Computed values

With HISS, we obtain for intermetallic Hf2Au2In (100) (P42/mnm) (11.2-Å-thick slab) a calculated band gap Eg of 0.00 eV.
With HSE, we obtain for MnV4PtC2 (manganese vanadium platinum carbide) (Immm) a calculated band gap Eg of 0.00 eV.
With GGA-PBEsol, we obtain for IrPd5 (P-6m2) a calculated band gap Eg of 0.00 eV.
With HSE, we obtain for the (111) surface of Sc2CrH6 (Fm-3m) (3.7 Å film) a calculated band gap Eg of 1.49 eV.
With HSE, we obtain for intermetallic Hf2CoSn (P21/m) a calculated band gap Eg of 0.00 eV.
Calculations on Ba1 Ge1 S4 Sr1 (P21/m) with M11 yield a calculated band gap Eg of 8.09 eV.
With HISS, we obtain for a (100)-oriented film of F3 Ge1 K1 (approximately 14 Å thick, indexed in the ordered unit cell, with Rb on the outermost K sites) a calculated band gap Eg of 4.90 eV.
With HSE, we obtain for the (001) surface of InCrO3 (Pnma) (5.2 Å film) (remark: not the ground state) a calculated band gap Eg of 2.13 eV.
With HSE, we obtain for BaNiF6 (R-3m) a calculated band gap Eg of 4.21 eV.
With TASK, we obtain for intermetallic Ba2IrPdIn4 (Amm2) a calculated band gap Eg of 0.00 eV.
With HSE, we obtain for Cs2MgCl4 (I4/mmm) a calculated band gap Eg of 6.18 eV.
Calculations on a (100) film of VCo4Ga3 (about 8 Å thick ({110} on the underlying cubic axes), with Ru for the outermost Co) with HSE yield a calculated band gap Eg of 0.00 eV.
Calculations on a (101) film of Sr2Ag (about 10 Å thick, with Ba for the outermost Sr) with optB88-vdW yield a calculated band gap Eg of 0.00 eV.
Calculations on a (101)-oriented surface of MgZr2As2 (magnesium zirconium arsenide) (P4/mbm) (12.8-Å-thick slab) with r²SCAN yield a calculated band gap Eg of 0.00 eV.
Experimentally, bulk InSn (phase not stated) has a band gap of 0 eV (a metal, no gap). Calculations on the (11-20) surface of InSn (P-6m2) (19.4 Å film) with HSE12 yield a calculated band gap Eg of 0.00 eV.
Calculations on Sr4As2ClBr (P2/m) with GLLB-SC yield a calculated band gap Eg of 3.23 eV.
With HSE12s, we obtain for Ag2 Ge1 K2 S4 (Fddd) a calculated band gap Eg of 2.93 eV.
With HSE, we obtain for a (110) film of Zr3AlN (about 10 Å thick) a calculated band gap Eg of 0.00 eV.
With r²SCAN, we obtain for intermetallic Sc2AuAl3 (10-10) (P63/mmc) (13.9-Å-thick slab) a calculated band gap Eg of 0.00 eV.
Calculations on the (11-20) surface of ScInAl (P-6m2) (13.9 Å film) with WC yield a calculated band gap Eg of 0.00 eV.
Calculations on intermetallic Ba2Au (100) (I4/mcm) (3.9-Å-thick slab) with HSEsol yield a calculated band gap Eg of 0.00 eV.
Calculations on Cd5 S2 Se3 (100) (Imm2) (4.2-Å-thick slab) with DFT-LDA yield a calculated band gap Eg of 2.07 eV.
Calculations on intermetallic Y5CuGa4 (101) (P4/mmm) (3.4-Å-thick slab) with HSE yield a calculated band gap Eg of 0.00 eV.
Calculations on a (11-20)-oriented surface of FrRuF6 (francium ruthenium fluoride) (R-3m) (8.1-Å-thick slab) with r²SCAN yield a calculated band gap Eg of 2.17 eV.
With rev-vdW-DF2, we obtain for Hf1 Te8 Ti1 W1 Zr1 (C2) a calculated band gap Eg of 0.00 eV.
With GGA-PBEsol, we obtain for Gd2Pd6In (P-3m1) a calculated band gap Eg of 0.00 eV.
Calculations on BaSrCd4 (F-43m) with r²SCAN yield a calculated band gap Eg of 0.00 eV.
Calculations on a (010)-oriented surface of HfNbCoSi2 (hafnium niobium cobalt silicide) (C2/m) (3.8-Å-thick slab) with r2SCAN+rVV10 yield a calculated band gap Eg of 0.00 eV.
Calculations on intermetallic MnAuCuAl (110) (F-43m) (4.3-Å-thick slab) with PBEsol+DMFT yield a calculated band gap Eg of 0.00 eV.
Calculations on a sheet of Sc2Sb2STe5 with HSE yield a calculated band gap Eg of 1.37 eV.
Calculations on a (10-10)-oriented film of Zr6AlAs2 (zirconium aluminum arsenide) (approximately 13 Å thick, indexed in the ordered unit cell, with Ti on the outermost Zr sites) with HISS yield a calculated band gap Eg of 0.00 eV.
Calculations on a 2D slab of Hf2 Pt1 Se4 Te2 (Cm) (thickness of 2 layers) with HSE06+D3 yield a calculated band gap Eg of 0.73 eV.